Calculated properties

According to PBEsol on r2SCAN+rVV10 geometries, an isolated slab with 6 metal-atom layers built from bulk P21/c ZrO2 in the (001) orientation (2×1 cell, bare, 1 Ca_Zr + 1 V_O per 54 Å² cell, dopants in the second cation layer) (remark: the same calculation in r2SCAN+rVV10 missed its lab check; includes a move of the O vacancy to the surface; the doped film is only metastable with the dopants in the middle) has an E_seg of Ca from mid-film, negative = favorable of -0.658 eV per Ca.

According to LDA on r2SCAN+rVV10 geometries, an isolated slab with 6 metal-atom layers built from bulk P21/c Hf0.5Zr0.5O2 in the (-111) orientation (alternate hafnium and zirconium planes, bare faces, 1 calcium in place of hafnium and 1 oxygen vacancy per 44 Å² cell, dopants in the first cation layer from the surface) (remark: the same calculation in r2SCAN+rVV10 missed its lab check) has an E_seg of Ca from mid-film, negative = favorable of -2.144 eV per Ca.